First-principles data

activated complex through which MoOCl4 and In(CH3)3 exchange ligands in the gas phase to form MoO(CH3)Cl3 and In(CH3)2Cl, singlet path | ωB97X-D3(BJ) | breaking Mo–Cl bond length 2.44 angstrom | Mayer bond order for the Mo-Cl bond being cleaved 0.79 | breaking In–C bond length 2.25 angstrom | Mayer bond order for the In-C bond being cleaved 0.62 | length of the forming Mo–C bond 2.71 angstrom | Mayer's bond order for the nascent molybdenum-carbon bond 0.42
product complex for the gas-phase protonolysis reaction MoH3Cl2 + H2 → MoH4Cl + HCl, doublet | ωB97X-D3(BJ) | d(Mo–Cl) for the bond broken by the reaction 2.64 angstrom | Mayer bond order (MBO) of the Mo–Cl bond cleaved during the reaction 0.38 | scissile H–H bond distance 2.45 angstrom | Mayer BO for the H-H bond that undergoes cleavage 0.00 | r(Mo–H) for the bond made in the reaction 1.68 angstrom | Mayer bond order of the Mo–H bond formed in the reaction 0.97
protonolysis reaction Mo(OH)2Cl2(g) + H2O(g) → Mo(OH)3Cl(g) + HCl(g) | ωB97X-D3(BJ) | first reactant's reacting Mo–Cl bond length 2.26 angstrom | MBO of the reacting Mo–Cl bond in reactant 1 1.01 | Hirshfeld charge of Mo in the first reactant 0.76 e | second reactant's reacting H–O bond length 0.96 angstrom | H–O Mayer bond order in the second reactant (reacting bond) 1.00
transition state of the gas-phase ligand exchange MoCp2Cl2 + Si2H6 → MoHCp2Cl + SiH3SiH2Cl, singlet path | ωB97X-D3(BJ) | breaking Mo–Cl bond length 3.17 angstrom | Mayer bond order for the Mo-Cl bond being cleaved 0.34 | breaking Si–H bond length 1.49 angstrom | Mayer bond order for the Si-H bond being cleaved 0.78 | length of the forming Mo–H bond 2.39 angstrom | Mayer's bond order for the nascent molybdenum-hydrogen bond 0.16
ligand redistribution MoO2F2(g) + BCl3(g) → MoO2ClF(g) + BCl2F(g) | ωB97X-D3(BJ) | length of the new molybdenum–chlorine bond in the first reaction product 2.24 angstrom | MBO(Mo–Cl) for the new bond in the first product 0.99 | net atomic charge of Mo in the first product by Hirshfeld partitioning 0.99 e | r(B–F) for the bond formed in the second product 1.32 angstrom | Mayer bond index for the B-F bond formed in the second product 1.27 | partial atomic charge of boron in the second product (Hirshfeld method) 0.25 e